Calculated properties

According to r²SCAN, In migration by the vacancy mechanism in IrO2 (space group P42/mnm) (on Ir's site, paired with a vacancy of Ir) has a Bader charge on In in the most stable configuration of 2.05 e, a m_In, lowest-energy state of 0 Bohr magnetons, a defect relaxation volume in the ground state of 2.3 Å^3 and a d_min(In-O) in the lowest-energy configuration of 2.06 angstrom.
At the r²SCAN+rVV10 level, an In adatom on monolayer 1H-MoS₂ (free-standing, one S vacancy in the upper face) under 6% biaxial tension (in its adsorbed configuration, reached from the upper face) shows a Bader charge on the In atom of 0.49 e, a Hirshfeld-partitioned spin magnetization on In of 0.66 Bohr magnetons, a total magnetic moment of 3 Bohr magnetons and a shortest In–Mo interatomic distance of 3.07 angstrom.
At the r²SCAN level, an extra In atom in amorphous LaAlO3 (charge 0, mean over cells' lowest sites) (remark: a learned potential made the glass; charge or spin leaves the guest in some cells) shows a Bader charge on the In atom of 0.51 e and a total magnetic moment of 1 Bohr magnetons.
According to r²SCAN+rVV10, one In atom on free-standing pristine monolayer 1H-WSe2, at 4% biaxial tension (where it lands) has a Bader charge on the In atom of 0.67 e and a shortest In–Se interatomic distance of 2.97 angstrom.
According to r²SCAN, an In atom inserted into amorphous WO₃ (defect charge +3, ensemble average over cells) (remark: a learned potential made the glass) has a Bader charge of In in the initial state of the migration of 2.13 e, a total magnetic moment in the initial state of migration of 0.0 Bohr magnetons, a shortest interatomic distance to In in the initial state of migration of 2.06 angstrom and a host strain energy at the start of the migration path of 3.17 eV.
At the r²SCAN on r²SCAN+rVV10 geometries level, a surface In atom (bonded to 5 O, and to Cl of the adsorbate; 0.8 Å below the adsorbate-free surface's top heavy atom) beside reacted HfCl4 (split into Cl3Hf (on In and O) and Cl (on In)) on pristine bixbyite-type In₂O₃(111) (adsorption density 0.56 nm⁻²) (remark: other products may be lower) shows an In Bader charge (ground state) of 1.90 e and a final-state Bader charge of In, including the core-hole charge of 2.31 e.
At the r²SCAN level, indium diffusion via vacancies in cubic RhAl (space group Pm-3m, cubic) (substituting for Rh, as a complex with a vacant Rh site) shows a net Bader charge of the In atom in the transition state of -0.47 e, a magnetic moment of In at the transition state of 0 Bohr magnetons, a transition-state relaxation volume of 13.2 Å^3, a nearest indium-aluminum distance at the transition state of 2.69 angstrom and a nearest indium-rhodium distance at the transition state of 2.85 angstrom.
According to r²SCAN+rVV10, one In adatom on freestanding intact graphene with the in-plane lattice expanded by 6% biaxially (adsorbed state, relaxed) has a Bader charge on the In atom of 0.71 e and a shortest In–C interatomic distance of 2.82 angstrom.
According to r²SCAN, an In_{Ga}-F_{N} pair in hexagonal GaN (charge 0, atom: In with 3 N at 2.17 to 2.19 Å, 1 F at 2.74 Å and 1 Ga at 2.80 Å, part of the defect) has a net Bader charge on In in the ground state of 0.94 e.